Computed values

Crystal, Space group, Case, Functional, Vacuum work function [eV]
tetragonal SrRh2Ge2, I4/mmm, (105) facet, r2SCAN, 3.16
orthorhombic BaPdCd2, Cmcm, (041) facet, r2SCAN, 3.05
tetragonal Ta3Si2, P4/mbm, (111) facet, r2SCAN, 4.52
cubic Pd2NbAl, Fm-3m, (111) facet, r2SCAN, 4.63
chalcopyrite-type CuPN2, -, (102) facet, r2SCAN+rVV10, 5.54
orthorhombic Y3CuO, Cmcm, (023) facet, r2SCAN, 3.31
orthorhombic Hf2Zn3, Cmcm, (100) facet, r2SCAN, 3.72
Hf2Ti2C3, C2/m, (201) surface, r2SCAN, 3.43
orthorhombic NbOsB, Pbam, (120) facet, r2SCAN, 4.68
Mg8In, C2/m, (20-1) surface, r2SCAN, 3.71
orthorhombic Mg3Ga3Al, Imm2, (100) facet, r2SCAN, 3.55
monoclinic Zr2NiGe2, C2/m, "(112) facet, without spin polarization", r2SCAN, 4.38
monoclinic Mn2Au5, C2/m, (31-1) facet, r2SCAN, 4.83
tetragonal TiCuSiAs, P4/nmm, (113) facet, r2SCAN, 4.58
ErNi3Al9, R32, "(01-12) surface, no spin", r2SCAN, 4.13
SrGaGe, P63/mmc, (11-28) surface, r2SCAN, 3.47